Computed values

Q: What does r²SCAN give for Al₂Se₄Te (I4/m) (external pressure of 1 GPa)?
A: The volume is 25.7 Å³/atom.

Q: What does r²SCAN+D3(BJ) give for AlInSSe (Pm)?
A: The energy of formation is -0.80 eV/atom.

Q: What does AM05 give for Mg2ZnS3 (P-3m1)?
A: The energy of formation is -1.20 eV/atom.

Task: estimate the r²SCAN result for AlCuRh₂ (Fm3̄m).
Answer: lattice constant a 5.919 Å, density 9.493 g/cm³ and mean distance to the nearest neighbour 2.563 Å

Task: estimate the EAM (force field) result for Cu₅W (C2/m) (remark: doubtful: the cell is unstable against strain in DFT).
Answer: shear modulus (Hill average) 39.26 GPa, Young's modulus (Hill average) 105.9 GPa, Poisson's ratio (Hill average) 0.348, longitudinal speed of sound in a polycrystal 4.002 km/s, transverse speed of sound in a polycrystal 1.931 km/s and elastic Debye temperature 273.5 K

Task: estimate the r²SCAN+D3(BJ) result for Se₄Sn₃Te₂ (P3̄m1) (+0.8% [112̄0] uniaxial strain).
Answer: volume 28.3 Å³/atom

Q: What does PBEsol give for AlTaZr₄ (Amm2)?
A: The transverse speed of sound in a polycrystal is 1.926 km/s and the elastic Debye temperature is 237.9 K.

Q: What does r²SCAN give for InLaMgSc (F4̄3m)?
A: The density of states within about 0.2 eV of the Fermi level is 0.725 states/eV per atom, the mean Fermi velocity is 2.901 10⁵ m/s, the Drude plasma energy (mean over directions) is 2.480 eV and the resistivity times mean free path, ρλ (mean over directions) is 24.06 10⁻¹⁶ Ω m².

Task: estimate the HSE06 result for NaZrAsO5 (C2/c).
Answer: mean electron mass 0.56 m_e

Task: estimate the r²SCAN result for Ag₂BaMgO₈V₂ (P3̄) (+2.25% [11̄00] uniaxial strain).
Answer: energy relative to the unstrained cell 2.163 meV/atom and uniaxial stress, positive in tension 2.260 GPa

Q: What does r²SCAN+rVV10 give for Ba₂CoGa (R3m) (+0.5% [112̄0] uniaxial strain)?
A: The calculated band gap is 0.00 eV.

Q: What does PBEsol+DMFT give for AsNb₂P₅Ta₂V₂ (Cm)?
A: The largest lasting moment of a d shell in the paramagnet is 0.113 μB, the largest instantaneous moment of a d shell is 1.863 μB and the mass enhancement of the quasiparticles is 1.131.